Computed values

| Formula | System | Theory | Remark | log₁₀ of uptake rate on TiN(100) over SiO$_2$ (lower limit, 150 °C) | log₁₀ of uptake rate on TiN(100) over SiO$_2$ (lower limit, 250 °C) | log₁₀ of uptake rate on TiN(100) over SiO$_2$ (lower limit, 350 °C) | Upper limit of the base-10 logarithm of the uptake rate on TiN(100) relative to SiO$_2$ at 150 °C | Upper limit of the base-10 logarithm of the uptake rate on TiN(100) relative to SiO$_2$ at 250 °C | Upper limit of the base-10 logarithm of the uptake rate on TiN(100) relative to SiO$_2$ at 350 °C |
|---|---|---|---|---|---|---|---|---|---|
| adsorbate-free TiN(100) paired with non-crystalline SiO$_2$ bearing 4.1 OH per square nanometre | initial uptake of bis(tert-butylimido)bis(dimethylamido)molybdenum after the inhibitor pyridine (100 Pa; a layer with a one-molecule gap in each cell wherever it stays), at 10 Pa precursor | transition-state theory on optB88-vdW//r²SCAN+rVV10 (no better than guessing on published processes) | r2SCAN+rVV10 missed its lab check on sticking probabilities; first steps on ideal surfaces, not a film's selectivity; one patch of a glass that a learned potential made; the limits are for a further step that takes 1 s or no time; the slab has a lower form; this approach missed its lab check on selectivity; uptake on SiO2 may be too high; uptake on TiN(100) is rough | -25.8 | -25.3 | -24.9 | -15.7 | -14.9 | -14.3 |